Calculated properties

Crystal & Symmetry & Theory & Elastic constant C13 [GPa] & Elastic constant C33 [GPa] & Elastic constant C44 [GPa] & Hill-averaged Poisson ratio & Longitudinal sound speed in the polycrystalline material [km/s] & Shear sound speed (polycrystalline) [km/s] \\
\hline
MgInAlTe₄ & I4̄ & PBEsol & 21.33 & 41.10 & 20.63 & 0.268 & 3.103 & 1.746 \\
CsCd2BO3BrCl & R3 & PBEsol & 17.19 & 22.30 & 3.97 & 0.358 & 3.129 & 1.472 \\